Ru(0001), with a quarter layer of O in hcp hollows (2×2), C atom (bonded to H, 2 C and Co; one of 9 alike) of intact adsorbed CoCp2, coverage 0.99 per nm² by r²SCAN on r²SCAN+rVV10 geometries (remark: the hole is probably overscreened in this small cell) -> QTAIM charge of C in the presence of the core hole, including the hole's charge -1.25 e, core-hole-induced increase in the adsorbate's Bader electron count (overestimates CT) 0.89